Crystal; Case; Functional; Remark; Result
a shorted capacitor of tetragonal (P4mm) PbZr0.5Ti0.5O3 (001) between Ir-ended IrAl(001) electrodes; 17 cation planes thick, ending in (Zr,Ti)O2, ordered alloy, CsCl-type IrAl strained to fit the film, abrupt single-domain model; PBEsol with a finer k-mesh on r2SCAN+rVV10 geometries; "the same calculation in r2SCAN+rVV10 missed its lab check; the electrode is strained by up to 5.7%; sensitive to the k-mesh; carriers spilled into the film in r2SCAN+rVV10, so barriers and fields reflect a pinned band edge, not the interface; includes any change in the interface's bonding"; ferroelectric modulation of the electron barrier height (polarisation away from minus towards the electrode) 1.27 eV
wurtzite-type Al0.67Sc0.33N(0001) capacitor with Ti-terminated TiN(111) electrodes at zero bias; 8 cation planes thick, ordered alloy with zigzag chains of the rarer cation, rock-salt TiN strained to fit the film, abrupt single-domain model, with 1/3 N removed and 1/3 O added for each outermost cation at its top interface, at the top electrode; r2SCAN+rVV10; "this method missed its lab check; the electrode is strained by up to 5.6%; includes any change in the interface's bonding"; "ferroelectric modulation of the electron barrier height (polarisation away from minus towards the electrode) -0.37 eV; effective screening length -0.015 Å"
short-circuited TaN(111)/Hf0.5Zr0.5O2(001)/TaN(111) capacitor with a polar Pca2_1 film and Ta-terminated electrodes; cation-ordered monodomain film of 10 cation layers, rocksalt TaN electrodes strained to the film lattice, sharp interfaces, P relative to cubic fluorite; TASK on r2SCAN+rVV10 geometries; "the same calculation in r2SCAN+rVV10 missed its lab check; an electrode reconstructed; includes any change in the interface's bonding"; ferroelectric modulation of the electron barrier height (polarisation away from minus towards the electrode) -0.89 eV
short-circuited TiN(111)/HfO2(001)/TiN(111) capacitor with a polar Pca2_1 film and Ti-terminated electrodes; 8 cation planes thick, rock-salt TiN strained to fit the film, abrupt single-domain model, polarization counted from cubic fluorite, with 1/2 O removed for each outermost cation at its top interface, at the top electrode; spin-polarized r2SCAN+rVV10 on geometries relaxed without spin; "the same calculation in r2SCAN+rVV10 missed its lab check; electrons in the film probably pin an interface's barrier; includes any change in the interface's bonding"; ferroelectric modulation of the electron barrier height (polarisation away from minus towards the electrode) 0.88 eV